Simulation summary

crystal & symmetry & case & functional & remark & result & observed \\
\hline
tetragonal K$_{2}$LiScI$_{2}$Br$_{4}$ & I4/m, #87 & - & DD-r2SCANH & - & theoretical minimum direct band gap 5.450 eV & - \\
tetragonal Mg$_{2}$ZnO$_{3}$ & P4/nmm, #129 & uniaxial [100] strain of +3% & ωB97X & - & theoretical minimum direct band gap 9.864 eV & - \\
YMgB4 & P6/mmm & 1 + 1 superlattice & GGA-PBEsol & - & E$_{f}$ -0.34 eV/atom & - \\
GaS & Pnnm & - & WC & - & theoretical VBM–CBM gap 1.72 eV & GaS (β): band gap = 2.5 eV (indirect) \\
K2NiF4-type Ba$_{2}$ZrO$_{4}$ & - & (001)-plane biaxial strain: -4.5%, cell clamped out of plane & evGW@r2SCAN & - & theoretical VBM–CBM gap 5.05 eV & - \\
Sc3CuIn2Al3 & P-62m & - & PET-OMAD-S (machine-learned potential) & without LO-TO splitting & highest-frequency Γ mode without LO–TO splitting 328 cm-1 & - \\
monoclinic BaSn$_{2}$S$_{3}$ & C2/c, #15 & - & DD-RSH-CAM & - & theoretical VBM–CBM gap 2.44 eV & - \\
BaCdAg2Zn & F222 & - & HISS & without LO-TO splitting & highest-frequency Γ mode without LO–TO splitting 131 cm-1 & - \\